Computed values

| crystal | space group | theory | formation energy [eV atom⁻¹] |
|---|---|---|---|
| Cs2Ni3S4 | Fmmm | TM | -0.82 |